First-principles data

Q: What does DFT (r2SCAN) give for the Hf-Zr-Mn compound HfZrMn4 (F-43m) (parallel spin alignment)?
A: The density of states within about 0.2 eV of the Fermi level is 0.923 states/eV per atom, the spin polarisation near the Fermi level is 57.34 % and the largest spin moment on one atom is 1.690 μB.